Calculated properties

löllingite (FeAs₂); PBEsol; longest As–neighbour distance in the first coordination sphere: 2.507 angstrom